amorphous InGaZnO4 (cooled at 270 K/ps), O atom (bonded to 1 Ga and 2 Zn; 2.02 Å from the defect) at interstitial H (charge +1; as a hydroxyl; nearest metals Zn at 2.6 Å, Ga at 2.7 Å, In at 2.7 Å, Zn at 2.7 Å and Zn at 2.8 Å); DFT (r2SCAN) (remark: not checked against measurements; a learned potential made the glass; without the cell's charged background, about 0.2 eV higher per unit of positive charge; with the core hole its sign may differ); initial-state O 1s binding-energy shift (relative to its element's mean in the defect-free film): 0.12 eV; initial-state O 1s binding-energy shift (relative to the same atom without the defect): 0.28 eV
amorphous In-Ga-Zn oxide (In:Ga:Zn = 3:1:2), O atom (bonded to 1 In, 2 Ga and 1 Zn; 3.11 Å from the defect) at an O vacancy holding one H (charge -1; as H on metal; the missing O was bonded to 2 In and 1 Ga; nearest metals In at 2.0 Å, In at 2.3 Å, Ga at 2.4 Å, Ga at 3.0 Å and Zn at 3.5 Å); LAK on r²SCAN geometries (remark: such values missed their lab check; a learned potential made the glass; metals trap two of the electrons, and in HSE06 such forms are almost never as stable as charge +1); quadrupole coupling C_Q of ¹⁷O: -2.52 MHz
bare Ru(0001), trichloro(cyclopentadienyl)hafnium adsorbed on a full inhibitor layer of acetylacetone (enol) (bound by Hacac → C5H7O2* + ½ H2; 2.5 per nm²), 1.57 nm² cell; transition-state theory on r²SCAN+rVV10 (remark: not checked against measurements; with estimated vibrations); Arrhenius activation energy of molecular desorption (250 °C): 0.65 eV; log10 of the prefactor of molecular desorption in s⁻¹ (250 °C): 17.8; log10 of the rate constant of molecular desorption in s⁻¹ (150 °C): 10.0; log10 of the rate constant of molecular desorption in s⁻¹ (250 °C): 11.5; log10 of the rate constant of molecular desorption in s⁻¹ (350 °C): 12.5
boron monoarsenide (F-43m, cubic), in tension along [110], other stresses relaxed; DFT (r2SCAN); transverse strain (perpendicular to the load and to [001], at 1% tensile strain): 0.0 %; transverse strain (perpendicular to the load and to [001], at 2.5% tensile strain): 0.0 %; transverse strain (perpendicular to the load and to [001], at 5% tensile strain): -0.1 %; transverse strain (perpendicular to the load and to [001], at 7.5% tensile strain): -0.1 %; transverse strain (perpendicular to the load and to [001], at 10% tensile strain): -0.1 %; transverse strain (perpendicular to the load and to [001], at 12.5% tensile strain): -0.1 %
amorphous indium gallium zinc oxide with an atomic ratio of In:Ga:Zn = 1:1:2, O atom (bonded to 1 In and 3 Zn; 3.17 Å from the defect) at interstitial H (charge -1; as H on metal; nearest metals Zn at 1.7 Å, In at 1.9 Å, Zn at 2.7 Å, Ga at 2.9 Å and Zn at 3.4 Å); DFT (r2SCAN) (remark: not checked against measurements; a learned potential made the glass; usually not the lowest form at this charge; includes a lasting rearrangement of the glass; without the cell's charged background, about 0.2 eV higher per unit of positive charge; with the core hole its sign may differ); initial-state O 1s binding-energy shift (relative to its element's mean in the defect-free film): 0.01 eV; initial-state O 1s binding-energy shift (relative to the same atom without the defect): 0.03 eV
gaseous TaO(OH)3, name: trihydroxooxotantalum; CCSD(T)//ωB97X-D3(BJ) (remark: not checked against measurements; the ion is at best metastable); adiabatic electron affinity: -0.21 eV; anion vertical detachment energy: 1.16 eV
fcc iridium (111) junction with a 2-atomic-plane hcp titanium (0001) liner, listed from the bottom up, matched at 16:13:16 surface cells, strained by up to 1.8%, each crystal's close-packed rows turned from the last one's by 14° then 14°, the two leads aligned; r²SCAN + Landauer transport (remark: this method missed its lab check on sharp joins of pure metals; an idealized interface; a layer is distorted or partly rebuilt; a lower structure may exist); specific resistance of one spin channel alone (spin up): 3.77 fΩ m²; specific resistance of one spin channel alone (spin down): 3.71 fΩ m²
adsorbed layer of NH3 on Si-terminated C54-TiSi2(111), 1.36 nm² cell; rev-vdW-DF2 (remark: the surface itself rearranges; a forced packing, past saturation); work function (5.9 per nm²): 2.48 eV; mean Bader charge per adsorbate (5.9 per nm²): -0.07 e
gaseous BrNO, name: nitrosyl bromide; ωB97M-V//ωB97X-D3(BJ) (remark: not checked against measurements; spin-contaminated; not a one-electron transition, so may not be a spectrum's first strong band); anion vertical detachment energy (the anion is in loosely held pieces): 3.17 eV
adsorbed Si2H6 on the Ni-terminated (100) surface of δ-Ni2Si (axis convention b < a < c); rev-vdW-DF2 (remark: this method missed its lab check); adsorption energy (negative if bound): -3.00 eV; formation energy (against SiH4(g) and H2(g)): -2.89 eV
gas-phase ligand exchange Ru(EtCp)2 + Al(CH3)3 → Ru(EtCp)(CH3) + Al(EtCp)(CH3)2; ωB97M-V//ωB97X-D3(BJ) (remark: not checked against measurements); transition-state enthalpy at 298 K (relative to the separated reactants, singlet path, step 1 of 2): 137.2 kJ/mol
gas-phase dissociative electron attachment e⁻ + W(CO)4(SMe2) → W(CO)4⁻ + Me2S; ωB97M-V//ωB97X-D3(BJ) (remark: not checked against measurements); thermochemical threshold energy at 0 K: -0.18 eV